CuSn<sub>3</sub>O<sub>4</sub> (P4mm), silver at the tin position (site 3 of 3), 1 in every 12 substituted by SevenNet-0 (machine-learned potential) (remark: doubtful: it includes the strain energy of another functional's geometry) -> energy of substitution 2.31 eV
Ga<sub>2</sub>AlP<sub>2</sub>Sb (Imm2), germanium at the gallium position (next to 2 P and 2 Sb), -2.25% (001) epitaxial strain ({001} in tetragonal indexing), dopant fraction 1/10 by SevenNet-l3i5+D3(BJ) (machine-learned potential) -> energy of substitution 0.86 eV
PdPtGeSi (Pmn2<sub>1</sub>) by PET-MAD-S 1.6 (machine-learned potential) -> G<sub>H</sub> 58.20 GPa, Hill Young's modulus E<sub>H</sub> 154.1 GPa, Γ-point frequency of the computational cell's topmost phonon branch 375.6 1/cm, mixing enthalpy with respect to Pmn21 Pd<sub>2</sub>GeSi and Pmn21 Pt<sub>2</sub>GeSi -27.84 meV atom⁻¹
CoIrSi<sub>4</sub> (P4/mmm) by DFT-PBE -> density of states N(E) averaged over approximately E<sub>F</sub> ± 0.2 eV 0.356 states/eV per atom
silicon carbide (SiC) (C2), neutral antisite silicon on the carbon sublattice (site 3 of 3), 30-atom supercell by DFT (LDA) -> density of states N(E) averaged over approximately E<sub>F</sub> ± 0.4 eV 0.162 states/eV per atom
1T-hafnium diselenide, two-dimensional (2D) nanosheet, layer count 5 by DFT-PBE -> E<sub>vac</sub> − E<sub>VBM</sub> 5.60 eV
demicheleite-(I) (bismuth sulfide iodide) by AM05 (remark: doubtful) -> directionally averaged hole effective mass (harmonic mean) 0.711 m_0
ordered Ga<sub>0.4</sub>Al<sub>0.6</sub>P (Imm2), neutral antisite phosphorus on the gallium sublattice, 30-atom supercell by DFT-PBE -> computed largest eigenvalue gap in the neighborhood of the Fermi level 0.922 eV, computed HOMO-LUMO energy gap ΔE<sub>HL</sub> 0.131 eV
LiH (Fm-3m), (110) surface, 14.1 Å film by LAK -> electron affinity χ 0.89 eV
Hf<sub>2</sub>Zr<sub>2</sub>C<sub>3</sub> (R3m), neutral carbon vacancy (site 2 of 3), 28-atom supercell by DFT-PBEsol -> mean radial displacement of the defect's first coordination shell (positive outward) 0.062 Å, largest displacement magnitude among host-lattice atoms 0.082 Å
GaAlP2 (Pm), neutral Ga vacancy (site 3 of 3), 24-atom cell, from the pure elements by DFT-PBEsol (remark: doubtful) -> defect formation energy 4.36 eV
TiCrSb<sub>2</sub> (P-3m1) by PW91 (remark: doubtful) -> density of states N(E) averaged over approximately E<sub>F</sub> ± 0.2 eV 0.518 states/eV per atom, degree of spin polarisation around E<sub>F</sub> -3.72 %
PdCuSi<sub>3</sub>Ge (R3m) by r2SCAN+rVV10 -> density of states N(E) averaged over approximately E<sub>F</sub> ± 0.4 eV 0.282 states/eV per atom
Ti<sub>2</sub>ZrCN<sub>2</sub>(11-20) slab (P3m1), 4.6 Å thick by DFT (LDA) (remark: doubtful: it includes the strain energy of another functional's geometry) -> γ<sub>surf</sub> 3.55 J m⁻²
Y<sub>2</sub>AlSi<sub>2</sub> (Immm), indium at the aluminum position, 25% In doping by DFT (LDA) -> density of states N(E) averaged over approximately E<sub>F</sub> ± 0.4 eV 0.426 states/eV per atom
KMg<sub>4</sub>AsO<sub>3</sub> (P-6m2) by WC -> conduction-band effective mass 0.18 m_0
CoNi4Si10 (Immm), In substituting for Si (next to 2 Co, 2 Ni and 6 Si), 10% In by DFT-PBE -> lattice constant a 3.871 Å, lattice constant b 5.538 Å, cell parameter along the c axis 19.48 Å, doped-site bond distance d<sub>avg</sub>, averaged over the 10 nearest neighbours 2.686 Å, change in cell volume per atom 5.119 %
ScIn<sub>2</sub>GaO<sub>6</sub> (P-6m2) by SevenNet-l3i5 (machine-learned potential) -> G<sub>H</sub> 61.61 GPa, Hill Young's modulus E<sub>H</sub> 162.8 GPa, elastic stiffness coefficient c<sub>11</sub> 232.0 GPa, elastic stiffness coefficient c<sub>12</sub> 132.4 GPa, elastic stiffness coefficient c<sub>13</sub> 99.29 GPa, elastic stiffness coefficient c<sub>33</sub> 243.2 GPa
YScAl<sub>2</sub>N<sub>4</sub> (R-3m) by DFT-PBEsol (remark: without LO-TO splitting) -> top zone-centre optical mode 709 1/cm
ordered GaP<sub>0.5</sub>As<sub>0.5</sub>(11-20) slab (P3m1), 5.9 Å thick by PBE0@PBE -> electron affinity χ 3.98 eV
Pb3SSeTe (100) (I4mm, #107), 8.7 Å film by HSE06@PBE -> computed min. direct gap 1.298 eV
chalcopyrite magnesium silicon nitride (I-42d) by PET-OMAD-S (machine-learned potential) -> volume per atom 10.6 Å³ per atom
TaNb5N6 (R32) by DFT-PBEsol -> density of states N(E) averaged over approximately E<sub>F</sub> ± 0.4 eV 0.119 states/eV per atom
Pt<sub>3</sub>Zn<sub>3</sub>Ge<sub>2</sub> (Pm), magnesium at the zinc position (next to 5 Pt and 1 Zn), 1 in every 12 substituted by DFT-PBEsol -> energy of substitution -0.55 eV
ZrTaC2 (R-3m), Hf substituting for Zr, 1 in 7 by DFT-PBE -> density of states N(E) averaged over approximately E<sub>F</sub> ± 0.4 eV 0.280 states/eV per atom
TiCd(100) slab (P4/nmm), 5.7 Å thick by DFT-PBE -> work function φ 3.18 eV
SrCuNiAs2 (I-4m2) by DFT (r2SCAN) -> density of states N(E) averaged over approximately E<sub>F</sub> ± 0.4 eV 0.380 states/eV per atom
monoclinic hafnium dioxide(001) slab, 5.3 Å thick by DFT-PBE (remark: doubtful: a label or description may not fit the structure that was computed) -> electron affinity χ 2.77 eV [measured: HfO2 (phase not stated): electron affinity 2.7 eV]
SrCd<sub>2</sub>PSb (P3m1), neutral strontium vacancy, pure-element reservoirs, 30-atom supercell by DFT-PBEsol -> defect formation energy 3.65 eV
CuZnSe2 (R3m), (11-20) surface, 3.9 Å film by PBE+D3(BJ) -> work function φ 5.70 eV
ZrGeSb(101) slab (P4/nmm), 6.9 Å thick by DFT-PBEsol -> avg. NN distance r<sub>NN</sub> 2.772 Å, film thickness t from the outermost nuclear positions 5.831 Å, min. internuclear distance 2.591 Å
PdAsSe(110) slab (P2<sub>1</sub>3), 8.6 Å thick by r2SCAN+rVV10 -> density of states N(E) averaged over approximately E<sub>F</sub> ± 0.2 eV 0.410 states/eV per atom